[MS1] Cd8SeS3Te4 in Pm, No. 6: me* = 0.09 m₀
[HSE06] L12 Rh3Ta, (1 1 1)-oriented surface, film thickness 13.3 Å: calculated E_gap = 0.00 eV
[r2SCAN+rVV10] Ruddlesden-Popper Sr2TiO4 in I4/mmm, Cd substituting for Ti, 1 in 5: M_tot per cell = 2 μB, largest atomic spin magnetic moment = 0.317 μB
[r2SCAN+rVV10] NbZr4N4 in I4/m, No. 87: density of states within about 0.4 eV of the Fermi energy = 0.326 states/eV per atom
[v2-sregTM] NiCo4Fe3B4 in Cmm2, No. 35, silver atom occupying an iron lattice site (next to 4 B, 8 Co, 1 Fe and 2 Ni), 1 out of 9: density of states within about 0.4 eV of the Fermi energy = 0.706 states/eV per atom, electron spin polarization in an energy window around EF = -43.64 %, M_tot per cell = 32.11 μB, largest atomic spin magnetic moment = 2.395 μB
[PBEsol] CoTiGe, slab model of the (10-10) surface, ca. 10 Å thick, in the ordered crystal's own setting: E_vac − EF = 4.80 eV
[G0W0+BSE] HfK2F6 in P-62m, No. 189: Eb^exc of the direct-exciton ground state = 2.086 eV, lowest bright exciton energy = 9.219 eV, n_BSE(589 nm) = 1.539 [experiment: HfK2F6 (C2/c): refractive index = 1.461 (at 589 nm, middle principal value)]
[MACE-MPA-0 (machine-learned potential)] NiNb4As in P4/mcc, No. 124: Hill shear modulus = 66.08 GPa, Hill-averaged Young's modulus = 178.0 GPa, elastic stiffness c11 = 262.9 GPa, elastic stiffness c12 = 157.9 GPa, elastic stiffness c13 = 155.6 GPa, elastic stiffness c33 = 278.4 GPa
[MACE-MPA-0 (machine-learned potential)] Ag7Pd2Ba3 in C2/m, No. 12, neutral antisite palladium on the silver sublattice (6-fold site), 36-atom supercell, referenced to the pure elements: formation energy E_f = -0.69 eV
[M06-2X] rock-salt SrPo, tellurium atom occupying a polonium lattice site, 1 out of 16: calculated largest energy gap near the Fermi level = 4.531 eV, calculated highest occupied to lowest unoccupied eigenvalue gap = 4.531 eV
[r²SCAN] AlGa2InSb4 in P-42m, No. 111, mercury atom occupying a gallium lattice site, 1 out of 8 (remark: doubtful): substitutional energy = 0.89 eV
[HSE06] Sr3CaSn4O12 in Pm, neutral O vacancy (site 2 of 8), 40-atom cell, from the pure elements: formation energy E_f = 4.57 eV
[r2SCAN+SOC] In4CuPd2 in R-3m, No. 166, neutral missing indium atom (6-fold site), 28-atom supercell, referenced to the pure elements (remark: doubtful: it includes the strain energy of another functional's geometry): formation energy E_f = 2.05 eV
[HSE06] NiK2O2, slab model of the (110) surface, approximately 11 Å thick, with Mn on the outermost Ni sites: calculated E_gap = 2.07 eV
[HSE06+D3] Zr2BrCl3I4 in P1, No. 1: ΔH_mix relative to ZrBr2I2 (C2/c) and ZrCl2I2 (C2/c) = 0.284 meV per atom
[optB88-vdW] RhIrLa2B2N2 in P-4m2, No. 115, (0 0 1)-oriented surface, film thickness 7.5 Å (remark: doubtful: it includes the strain energy of another functional's geometry): surface formation energy = 1.20 J/m²
[HSE12s+SOC] TlLaSeTe in R3m, No. 160, (11-20)-oriented surface, film thickness 8.9 Å: EA = 2.77 eV
[LDA] Al2Ga2P3As in P3m1, No. 156, (11-20)-oriented surface, film thickness 7.8 Å: EA = 4.06 eV
[HSE06] CoLaGeN in P4/nmm, No. 129: density of states within about 0.4 eV of the Fermi energy = 0.297 states/eV per atom
[r²SCAN] TiK3Cl6 in R-3, No. 148: largest atomic spin magnetic moment = 0.876 μB
[r²SCAN] CaNaP in F-43m, No. 216: volume = 25.7 Å^3/atom
[revTPSS] Cd2SPo in I-42d, No. 122, (1 1 0)-oriented surface, film thickness 8.9 Å: EA = 4.06 eV
[PBEsol+DMFT] T′-CuLa2O4: largest lasting magnetic moment of any d shell in the paramagnetic regime = 0.164 μB, highest instantaneous on-site magnetic moment of the d electrons = 0.741 μB
[r2SCAN+D4+SOC] LuH2Br in R-3m, No. 166, nanosheet, 2 layers thick: calculated E_gap = 1.85 eV
[r2SCAN+rVV10] MnKSbI6 in P312, No. 149, (11-20)-oriented surface, film thickness 15.1 Å (remark: doubtful: it includes the strain energy of another functional's geometry): surface formation energy = 0.21 J/m²
[PBEsol] In5Ir2, slab model of the (001) surface, approximately 11 Å thick, with La on the outermost In sites: mean nearest-neighbor separation = 2.688 Å, separation of the outermost nuclei along the surface normal = 10.06 Å, distance from a substituted site to the nearest host atom in the film = 2.702 Å
[HSE06] CdCN2 in R-3m, No. 166, manganese atom occupying a cadmium lattice site, with 25% manganese: calculated largest energy gap near the Fermi level = 2.816 eV, calculated highest occupied to lowest unoccupied eigenvalue gap = 2.816 eV, M_tot per cell = 5 μB, largest atomic spin magnetic moment = 4.504 μB
[r²SCAN] Ni5Mn in Fmmm, No. 69, cadmium atom occupying a manganese lattice site (site 1 of 2), 1 out of 8 (remark: doubtful): density of states within about 0.4 eV of the Fermi energy = 1.036 states/eV per atom, electron spin polarization in an energy window around EF = -64.60 %, M_tot per cell = 17.07 μB, largest atomic spin magnetic moment = 3.704 μB
[HSE06] Ti2C in I41/amd, No. 141, ruthenium atom occupying a titanium lattice site, 1 out of 16 (remark: doubtful: it includes the strain energy of another functional's geometry): substitutional energy = 1.64 eV
[HSE06] BaKSb in F-43m, No. 216, (1 1 0)-oriented surface, film thickness 14.4 Å: EA = 2.06 eV
[rev-vdW-DF2] AlTe in C2/m, No. 12, nanosheet, layer number N = 1: cleavage energy = 0.25 J/m²
[HISS] Zr3N2 in Immm, No. 71, (0 1 0)-oriented surface, film thickness 9.0 Å (remark: doubtful: it includes the strain energy of another functional's geometry): surface formation energy = 1.70 J/m²